1. gaseous In(PH3), name: (phosphine)indium: G0W0@ωB97X-D3(BJ)//ωB97X-D3(BJ) (remark: not checked against measurements) binding energy of occupied level 1 (counted from the highest, with levels of like energy grouped) 5.2 eV, binding energy of occupied level 2 (counted from the highest, with levels of like energy grouped) 9.0 eV, binding energy of occupied level 3 (counted from the highest, with levels of like energy grouped) 9.4 eV, binding energy of occupied level 4 (counted from the highest, with levels of like energy grouped) 12.1 eV, binding energy of occupied level 5 (counted from the highest, with levels of like energy grouped) 12.4 eV, binding energy of occupied level 6 (counted from the highest, with levels of like energy grouped) 14.3 eV